crystal, space group, system, method, bulk elastic modulus [GPa], observed
indium(II) sulfide (InS), "Fm-3m, #225", -, SCAN, 67, -
wurtzite aluminum monophosphide, -, -, SCAN, 91, AlP (F-43m): bulk modulus = 95 GPa
Na2Co3P2Cl2, C2/c, -, PET-OMat-S (machine-learned potential), 21, -
AlGa4InP6, "Cm, #8", -, PET-OMat-S (machine-learned potential), 72, -
lithium indium disulfide (LiInS2), "P3m1, #156", -, PBEsol, 37, -
ScSi4Sn3, "Pm-3m, #221", using the ScSn3As4 cell parameters, PBE, 50, -
WMo3N4, P-3m1, -, PBEsol, 390, -
cubic hafnium(IV) oxide, -, -, LDA, 289, "HfO2 (PbCl2 type, Pnma): bulk modulus = 340 GPa"